Q: What does r2SCAN give for ZrCuPS in P3m1?
A: The total magnetic moment per atom is 0.00 μB/atom.